Calculated properties

According to r²SCAN+U, with Eu²⁺ and U = 5 eV, Na2EuTa2O7 (I4/mmm) has a lowest empty 4f level in r2SCAN+U of 12.7 eV and a position of the highest occupied 4f level (r2SCAN+U) of 1.9 eV. According to r²SCAN+U, with Eu²⁺ and U = 5 eV, Eu<sub>2</sub>AsI (R-3m) has a lowest empty 4f level in r2SCAN+U of 9.5 eV and a position of the highest occupied 4f level (r2SCAN+U) of -1.0 eV. According to r²SCAN+U, with Eu²⁺ and U = 5 eV, EuGa<sub>2</sub>O(BO<sub>3</sub>)<sub>2</sub> (C2) has a lowest empty 4f level in r2SCAN+U of 13.2 eV and a position of the highest occupied 4f level (r2SCAN+U) of 2.4 eV. At the r²SCAN+U, with Eu²⁺ and U = 5 eV level, Eu<sub>2</sub>SiO<sub>4</sub> (C222<sub>1</sub>) shows a lowest empty 4f level in r2SCAN+U of 12.4 eV and a position of the highest occupied 4f level (r2SCAN+U) of 2.4 eV. According to r²SCAN+U, with Eu²⁺ and U = 5 eV, LiEuCl3 (Cmcm) has a lowest empty 4f level in r2SCAN+U of 12.1 eV and a position of the highest occupied 4f level (r2SCAN+U) of 1.6 eV. At the r²SCAN+U, with Eu²⁺ and U = 5 eV level, SrEuCl<sub>2</sub>F<sub>2</sub> (P4mm) shows a lowest empty 4f level in r2SCAN+U of 13.4 eV and a position of the highest occupied 4f level (r2SCAN+U) of 2.6 eV. At the r²SCAN+U, with Eu²⁺ and U = 5 eV level, the lithium europium hydride LiEuH<sub>3</sub> (Pm-3m) shows a lowest empty 4f level in r2SCAN+U of 8.8 eV and a position of the highest occupied 4f level (r2SCAN+U) of -1.4 eV. According to r²SCAN+U, with Eu²⁺ and U = 5 eV, the europium magnesium fluoride EuMgF<sub>4</sub> (Cmcm) has a lowest empty 4f level in r2SCAN+U of 14.8 eV and a position of the highest occupied 4f level (r2SCAN+U) of 3.8 eV. According to r²SCAN+U, with Eu²⁺ and U = 5 eV, EuZrSiO<sub>5</sub> (C2/c) has a lowest empty 4f level in r2SCAN+U of 13.3 eV and a position of the highest occupied 4f level (r2SCAN+U) of 2.6 eV. According to r²SCAN+U, with Eu²⁺ and U = 5 eV, Eu<sub>2</sub>ZnH<sub>4</sub>Cl<sub>2</sub> (P3) has a lowest empty 4f level in r2SCAN+U of 11.2 eV and a position of the highest occupied 4f level (r2SCAN+U) of 0.9 eV. According to r²SCAN+U, with Eu²⁺ and U = 5 eV, EuIF (R-3m) has a lowest empty 4f level in r2SCAN+U of 11.0 eV and a position of the highest occupied 4f level (r2SCAN+U) of 0.4 eV. At the r²SCAN+U, with Eu²⁺ and U = 5 eV level, EuZr(BO<sub>3</sub>)<sub>2</sub> (R-3c) shows a lowest empty 4f level in r2SCAN+U of 13.3 eV and a position of the highest occupied 4f level (r2SCAN+U) of 2.4 eV. At the r²SCAN+U, with Eu²⁺ and U = 5 eV level, EuICl (P4/nmm) shows a lowest empty 4f level in r2SCAN+U of 11.0 eV and a position of the highest occupied 4f level (r2SCAN+U) of 0.5 eV. According to r²SCAN+U, with Eu²⁺ and U = 5 eV, EuB<sub>2</sub>OF<sub>6</sub> (P1) has a lowest empty 4f level in r2SCAN+U of 13.5 eV and a position of the highest occupied 4f level (r2SCAN+U) of 2.6 eV. At the r²SCAN+U, with Eu²⁺ and U = 5 eV level, the strontium europium chloride SrEu<sub>2</sub>Cl<sub>6</sub> (I4/mmm) shows a lowest empty 4f level in r2SCAN+U of 12.1 eV and a position of the highest occupied 4f level (r2SCAN+U) of 1.7 eV. According to r²SCAN+U, with Eu²⁺ and U = 5 eV, EuIrPt (Imma) has a lowest empty 4f level in r2SCAN+U of 9.0 eV and a position of the highest occupied 4f level (r2SCAN+U) of -0.9 eV. At the r²SCAN+U, with Eu²⁺ and U = 5 eV level, the Eu-Rh-Au compound Eu<sub>2</sub>Rh<sub>3</sub>Au (R-3m) shows a lowest empty 4f level in r2SCAN+U of 8.8 eV and a position of the highest occupied 4f level (r2SCAN+U) of -1.1 eV. According to r²SCAN+U, with Eu²⁺ and U = 5 eV, the calcium europium fluoride CaEu<sub>4</sub>F<sub>10</sub> (Immm) has a lowest empty 4f level in r2SCAN+U of 15.4 eV and a position of the highest occupied 4f level (r2SCAN+U) of 4.7 eV. At the r²SCAN+U, with Eu²⁺ and U = 5 eV level, Eu<sub>2</sub>IF<sub>3</sub> (P-3m1) shows a lowest empty 4f level in r2SCAN+U of 12.2 eV and a position of the highest occupied 4f level (r2SCAN+U) of 1.4 eV. According to r²SCAN+U, with Eu²⁺ and U = 5 eV, EuGaBS<sub>4</sub> (Ama2) has a lowest empty 4f level in r2SCAN+U of 10.8 eV and a position of the highest occupied 4f level (r2SCAN+U) of 0.3 eV. At the r²SCAN+U, with Eu²⁺ and U = 5 eV level, EuAsO2I (Cmcm) shows a lowest empty 4f level in r2SCAN+U of 11.1 eV and a position of the highest occupied 4f level (r2SCAN+U) of 0.6 eV. According to r²SCAN+U, with Eu²⁺ and U = 5 eV, Eu<sub>2</sub>H<sub>2</sub>S (P-3m1) has a lowest empty 4f level in r2SCAN+U of 10.9 eV and a position of the highest occupied 4f level (r2SCAN+U) of 0.7 eV. At the r²SCAN+U, with Eu²⁺ and U = 5 eV level, Eu<sub>2</sub>(CN<sub>2</sub>)F<sub>2</sub> (I4/mmm) shows a lowest empty 4f level in r2SCAN+U of 12.2 eV and a position of the highest occupied 4f level (r2SCAN+U) of 1.5 eV.